compound & case & theory & remark & result \\
\hline
N$_2$O* → N$_2$* + O* on Mo(110) precovered with 8.9 Cl/nm² & 1.12 nm² cell & r2SCAN+rVV10//rev-vdW-DF2 & the same calculation in rev-vdW-DF2 missed its lab check on clean surfaces' barriers; the barrier may be far too high, as the path may not begin at the reactant's lowest pose; the layer rearranges into a higher form than its reference, and a lower one may exist & transition-state level on the energy profile, with the gas-phase reactant as zero -0.79 eV \\
*CH$_3$CH(CH$_3$)OH → *CH$_3$CH(CH$_2$)OH + *H on CH$_2$CHCH$_2$*-precovered Rh(111), 3.0 CH$_2$CHCH$_2$* nm⁻² & 1.01 nm² cell & optB88-vdW//rev-vdW-DF2 & the same calculation in rev-vdW-DF2 missed its lab check on clean surfaces' barriers; any barrier to entering the layer is left out & transition-state level on the energy profile, with the gas-phase reactant as zero 0.19 eV \\
the reaction Ir(C2H4)2(Cp)* → Ir(C2H4)2* + (Cp)* on Ir(211) precovered with 1.6 (Cp) per nm² & 1.82 nm² cell & r2SCAN+rVV10//rev-vdW-DF2 & the same calculation in rev-vdW-DF2 missed its lab check on clean surfaces' barriers; the barrier may be too high, as the path starts above the reactants' lowest state; the saddle has no imaginary mode on a rigid slab & transition-state level on the energy profile, with the gas-phase reactant as zero -3.34 eV; difference in gas-referenced transition-state energy between the covered and clean surfaces (covered − clean) 2.28 eV \\
reaction Ru(CH3)Cp(CO)2* → Ru(cyclo[CCHCHCHCH])(CH3)(CO)2* + H* on Ru(0001) precovered with 6.3 CH3 per nm² & 1.59 nm² cell & optB88-vdW//rev-vdW-DF2 & the same calculation in rev-vdW-DF2 missed its lab check on clean surfaces' barriers; the layer rearranges into a higher form than its reference, and a lower one may exist; the search may have missed a lower arrangement of the layer; any barrier to entering the layer is left out & transition-state level on the energy profile, with the gas-phase reactant as zero -0.82 eV \\
MoO$_2$Cl–Cl bond-breaking step MoO$_2$Cl$_2$* → MoO$_2$Cl* + Cl* on Si-terminated t-MoSi$_2$(112) with 4.0 N(CH$_3$)$_2$ nm⁻² preadsorbed & 1.24 nm² cell & r2SCAN+rVV10//rev-vdW-DF2 & the same calculation in rev-vdW-DF2 missed its lab check on clean surfaces' barriers; the saddle has no imaginary mode on a rigid slab; the surface itself rearranges; any barrier to entering the layer is left out & transition-state level on the energy profile, with the gas-phase reactant as zero -3.01 eV \\
reaction Ni(Me-amd)2* → Ni(CH3NC(CH3)NCH2)(Me-amd)* + H* on Al/Ni-terminated NiAl(110) precovered with 5.5 C2H5 per nm² & 1.64 nm² cell, Me-amd: N,N'-dimethylacetamidinate & r2SCAN+rVV10//rev-vdW-DF2 & the same calculation in rev-vdW-DF2 missed its lab check on clean surfaces' barriers; the barrier may be far too high, as the path may not begin at the reactant's lowest pose; counts from the reactant's rearranged layer; the top may be too high, as its layer is in a higher form than the reactant's; the search may have missed a lower arrangement of the layer; getting through the layer probably has a higher barrier & transition-state level on the energy profile, with the gas-phase reactant as zero 0.71 eV \\